First-principles data

BaPtZn [P-6m2] was studied in HISS, where its density of states within about 0.2 eV of the Fermi level equals 0.320 states/eV per atom and its mean Fermi velocity equals 6.240 10⁵ m/s.